{"compound": "Ti2Ni2IrPdAl2", "space_group": "P-4m2", "method": "r2SCAN", "plasma frequency [eV]": 1.87, "rms Fermi velocity [×10⁵ m/s]": 1.69, "resistivity times mean free path [×10⁻¹⁶ Ω m²]": 25.9, "lowest plasma frequency [eV]": 1.78, "highest plasma frequency [eV]": 2.04, "resistivity times mean free path along best axis [×10⁻¹⁶ Ω m²]": 22.6}
{"compound": "PdGe14Si17", "space_group": "Pm", "method": "r2SCAN", "plasma frequency [eV]": 1.20, "rms Fermi velocity [×10⁵ m/s]": 3.54, "resistivity times mean free path [×10⁻¹⁶ Ω m²]": 138, "lowest plasma frequency [eV]": 0.15, "highest plasma frequency [eV]": 2.00, "resistivity times mean free path along best axis [×10⁻¹⁶ Ω m²]": 51.9}
{"compound": "La2YTe4", "space_group": "I-42d", "method": "r²SCAN+rVV10", "plasma frequency [eV]": 2.14, "rms Fermi velocity [×10⁵ m/s]": 2.57, "resistivity times mean free path [×10⁻¹⁶ Ω m²]": 28.7, "lowest plasma frequency [eV]": 2.06, "highest plasma frequency [eV]": 2.18, "resistivity times mean free path along best axis [×10⁻¹⁶ Ω m²]": 28.0}
{"compound": "Au6Zn2Al", "space_group": "C2/m", "method": "r2SCAN", "plasma frequency [eV]": 6.62, "rms Fermi velocity [×10⁵ m/s]": 11.9, "resistivity times mean free path [×10⁻¹⁶ Ω m²]": 14.0, "lowest plasma frequency [eV]": 6.07, "highest plasma frequency [eV]": 6.88, "resistivity times mean free path along best axis [×10⁻¹⁶ Ω m²]": 13.2}
{"compound": "Y2Cu7Al", "space_group": "P-4m2", "method": "r2SCAN", "plasma frequency [eV]": 5.32, "rms Fermi velocity [×10⁵ m/s]": 5.92, "resistivity times mean free path [×10⁻¹⁶ Ω m²]": 10.9, "lowest plasma frequency [eV]": 4.07, "highest plasma frequency [eV]": 5.85, "resistivity times mean free path along best axis [×10⁻¹⁶ Ω m²]": 8.96}
{"compound": "Fe4Ir5Ga", "space_group": "P4/mmm", "method": "r2SCAN", "plasma frequency [eV]": 1.60, "rms Fermi velocity [×10⁵ m/s]": 2.41, "resistivity times mean free path [×10⁻¹⁶ Ω m²]": 55.1, "lowest plasma frequency [eV]": 0.97, "highest plasma frequency [eV]": 1.84, "resistivity times mean free path along best axis [×10⁻¹⁶ Ω m²]": 41.6}
{"compound": "Ca2Pt2In", "space_group": "Immm", "method": "r2SCAN", "plasma frequency [eV]": 4.89, "rms Fermi velocity [×10⁵ m/s]": 7.04, "resistivity times mean free path [×10⁻¹⁶ Ω m²]": 15.2, "lowest plasma frequency [eV]": 3.66, "highest plasma frequency [eV]": 6.40, "resistivity times mean free path along best axis [×10⁻¹⁶ Ω m²]": 9.32}
{"compound": "Ag3CuSb3Se8", "space_group": "R-3m", "method": "r2SCAN", "plasma frequency [eV]": 2.99, "rms Fermi velocity [×10⁵ m/s]": 4.86, "resistivity times mean free path [×10⁻¹⁶ Ω m²]": 30.1, "lowest plasma frequency [eV]": 2.59, "highest plasma frequency [eV]": 3.17, "resistivity times mean free path along best axis [×10⁻¹⁶ Ω m²]": 27.4}
{"compound": "La11Ag9Au4", "space_group": "Cmmm", "method": "r2SCAN", "plasma frequency [eV]": 2.69, "rms Fermi velocity [×10⁵ m/s]": 3.09, "resistivity times mean free path [×10⁻¹⁶ Ω m²]": 22.6, "lowest plasma frequency [eV]": 2.28, "highest plasma frequency [eV]": 3.33, "resistivity times mean free path along best axis [×10⁻¹⁶ Ω m²]": 15.8}
{"compound": "PdCu5Zn6", "space_group": "Cmmm", "method": "r2SCAN", "plasma frequency [eV]": 8.18, "rms Fermi velocity [×10⁵ m/s]": 11.4, "resistivity times mean free path [×10⁻¹⁶ Ω m²]": 8.57, "lowest plasma frequency [eV]": 7.80, "highest plasma frequency [eV]": 8.61, "resistivity times mean free path along best axis [×10⁻¹⁶ Ω m²]": 7.71}
{"compound": "Mn2TeSe3", "space_group": "Pm", "method": "r²SCAN+rVV10", "plasma frequency [eV]": 3.00, "rms Fermi velocity [×10⁵ m/s]": 4.78, "resistivity times mean free path [×10⁻¹⁶ Ω m²]": 27.6, "lowest plasma frequency [eV]": 2.85, "highest plasma frequency [eV]": 3.12, "resistivity times mean free path along best axis [×10⁻¹⁶ Ω m²]": 25.7}
{"compound": "ScAgGa2", "space_group": "P4/mmm", "method": "r2SCAN", "plasma frequency [eV]": 6.40, "rms Fermi velocity [×10⁵ m/s]": 7.84, "resistivity times mean free path [×10⁻¹⁶ Ω m²]": 9.83, "lowest plasma frequency [eV]": 5.96, "highest plasma frequency [eV]": 6.61, "resistivity times mean free path along best axis [×10⁻¹⁶ Ω m²]": 9.20}